First-principles data

r2SCAN+rVV10 gives Sn5S7 [C2/m, no. 12] a density of 4.81 g/cm³, an energy above competing phases of 38 meV/atom, a cohesive energy of 3.72 eV/atom and a states at Fermi level of 0.14 per eV per atom.
r2SCAN meta-GGA gives AcRh3Sn2 [P6/mmm, no. 191] a density of 10.36 g/cm³, an energy above competing phases of -36 meV/atom, a cohesive energy of 5.10 eV/atom and a states at Fermi level of 0.34 per eV per atom.
r2SCAN+rVV10 predicts that Mg2InTaO6 [R3] has a density of 6.58 g/cm³, an energy above competing phases of 19 meV/atom and a cohesive energy of 5.99 eV/atom.
r2SCAN+U predicts that Li5Ni3Mn2O10 [P1] has a density of 4.66 g/cm³ and an energy above competing phases of 16 meV/atom.